HSE06 run on RbCaSb (P4/nmm) finished: calculated band gap = 2.24 eV
r2SCAN+rVV10 run on C9H11NO4S (P21) finished: electrons per atom (filled shells, N 2p) = 4.0, band centre from the valence band top (filled shells, N 2p) = -4.33 eV, electrons per atom (filled shells, S 3p) = 1.6, band centre from the valence band top (filled shells, S 3p) = -6.81 eV
r2SCAN+rVV10 run on Cs2Ga2As2O (C2/m) finished: volume = 26.0 Å³ per atom
r2SCAN run on BaPd5Sb2 (Immm) finished: unscreened plasma energy of free electrons = 3.32 eV, least unscreened plasma energy over polarisations = 2.62 eV, lowest plasmon = 12.26 eV, plasmonic quality −ε1/ε2 at 633 nm = 0.14, sunlight absorbed by an opaque piece = 44 %, daylight through a 10 nm film = 35 %
r2SCAN+rVV10 run on CsNaVTe3 (Cmcm) finished: nearest neighbours (V–Te) = 2.48 Å, nearest neighbours (Na–Te) = 3.00 Å, nearest neighbours (Cs–Te) = 3.81 Å
r2SCAN+rVV10 run on TlYbInTe3 (Cmcm) finished: mean Bader charge (Tl) = 0.50 e, mean Bader charge (Yb) = 1.48 e, mean Bader charge (In) = 0.67 e, mean Bader charge (Te) = -0.88 e
r2SCAN run on La11Au4In9 (Cmmm) finished: nearest neighbours (In–In) = 3.10 Å, nearest neighbours (La–Au) = 3.10 Å, nearest neighbours (Au–In) = 3.15 Å, nearest neighbours (La–In) = 3.40 Å
r2SCAN run on ordered GaAl2O5 (Pnnm) finished: gap slope with pressure = 23.1 meV/GPa, calculated gap slope with log volume = -3.77 eV, calculated least direct gap slope with log volume = -3.84 eV, hydrostatic bulk modulus = 163 GPa
r2SCAN run on Y3Mg2Sn (P-3m1) finished: formation energy = -0.38 eV per atom
r2SCAN+U run on Rb2KMoO4 (C2) finished: energy above hull = 18 meV/atom, density = 3.79 g/cm³
r2SCAN run on CaPt3Si2 (C2/m) finished: shear modulus = 62.1 GPa, Young's modulus = 165 GPa, Poisson ratio = 0.33, density = 11.2 g/cm³, hydrostatic bulk modulus = 155 GPa, universal anisotropy index = 0.33
r2SCAN+rVV10 run on In2Se (C2/m) finished: states at the Fermi level = 0.28 per eV per atom